DFT results

compound & space group & system & method & average volume per atom [Å³/atom] \\
\hline
NbMoSe3Te & P3m1, No. 156 & +1.6% biaxial strain in the (0001) plane & LDA & 21.5 \\